crystal  space group  theory  heat of formation [eV atom⁻¹]
LaAl4AgS8  R3m, no. 160  PET-OMat-S (machine-learned potential)  -1.15
Pb4CoCuAg2N2  I4/mmm, no. 139  HSE06  0.46
Ba4SrAu2S4O4  Immm, no. 71  MACE-MPA-0 (machine-learned potential)  -1.63
InAuSb2  P-4m2, no. 115  HSE06  0.02